LiBC5 (Amm2), (010) surface, 3.8 Å film; PBE; surface energy: 3.5 J/m²
monoclinic GaInO3(1 0 0) surface (C2/m), d_slab = 19.4 Å; PBE; surface energy: 0.4 J/m²